Calculated properties

Pt$_{6}$Ga$_{2}$B (#225) by r²SCAN => ΔE$_{f}$ -0.4 eV/atom